{"compound": "LaY2In", "space_group": "P4/mmm, tetragonal", "method": "LDA", "E_form [eV atom⁻¹]": -0.30}